{"formula": "bare W(110) slab", "case": "MoCl5 adsorbed on a full inhibitor layer of benzaldehyde (bound by benzaldehyde → C7H5O* + ½ H2; 2.0 per nm²), less one molecule per cell,, 1.48 nm² cell", "xc": "r²SCAN+rVV10", "d(Cl_ads–W_surf), shortest [Å]": 2.43, "d(Mo_ads–W_surf), shortest [Å]": 2.68, "height of the precursor's Mo relative to the undisturbed layer's topmost non-H atom [Å]": -0.2, "Q_Bader(adsorbate) [e]": -1.77}